Simulation summary

## (SF₃)(BF₄) (R3, #146)
the Bethe-Salpeter equation for an X-ray absorption spectrum (on r2SCAN's bands) results
cross-section at the first peak of the S K edge by the Bethe-Salpeter equation: 1.51 Mb

## Sc₉Ti₄N₁₄ (P1̄, #2)
r²SCAN results
shear modulus: 160 GPa
Young's modulus: 382 GPa

## Mg₃Si(BO₃)₂(CO₃)₂ (C2, #5)
r2SCAN+rVV10 results
volume: 9 Å³/atom

## Mn₂Fe₃Al₃ (C2/m, #12)
r²SCAN results
volume: 13 Å³/atom

## CrGeRuO₆ (P4₂nm, #102)
r2SCANh results
volume: 10 Å³/atom

## NiTa₂O₆ (P321, #150)
r2SCAN+U results
formation energy: -2.8 eV/atom

## Sc₂HfB₆ (R3̄m, #166)
r²SCAN results
density: 6.17 g/cm³
cohesive energy: 6.69 eV/atom
states at Fermi level: 0.229 per eV per atom

## C11b NbSi₂(102) surface
r²SCAN results
surface energy: 1.9 J/m2

## TbZnSn (P6₃/mmc, #194)
r²SCAN results
volume: 23 Å³/atom

## MgPdF6 (R-3), temperature: 300
HSE results
lattice thermal conductivity in its best direction at 300 K by the Boltzmann equation in HSE06: 9.95 W/(m K)
mean lattice thermal conductivity with one isotope of each element at 300 K by the Boltzmann equation in HSE06: 8.17 W/(m K)
share of the heat-carrying phonons' scattering that is by four-phonon collisions at 300 K by the Boltzmann equation in HSE06: 12.7 %
free path beyond which half of the heat is carried at 300 K by the Boltzmann equation in HSE06: 32.6 nm
lattice thermal conductivity along a at 300 K by the Boltzmann equation in HSE06: 7.19 W/(m K)
lattice thermal conductivity along b at 300 K by the Boltzmann equation in HSE06: 7.19 W/(m K)

## GeNbCl₅F₃ (P1̄, #2)
HSE results
theoretical band gap: 2.3 eV

## Ag₂BeSiTeSe₃ (P1, #1)
r²SCAN results
volume: 24 Å³/atom

## ordered Bi₂Se₁.₅S₁.₅ (Pmc2₁, #26)
r2SCAN's bands fitted to HSE06's (with spin-orbit coupling) results
band gap of the bands used, in HSE06 with spin-orbit coupling: 1.11 eV

## monazite-type CaSO₄
r2SCAN+rVV10 results
formation energy: -2.4 eV/atom
experimental value: CaSO4 (Cmcm): formation enthalpy -338.73 kcal/mol (single crystal, 298 K, insoluble form)

## Na₃GaF₆ (Ia3̄, #206)
HSE results
volume: 13 Å³/atom

## SrCa3Si4 (Pmm2)
r²SCAN results
magnetic moment: 0.0 μB/atom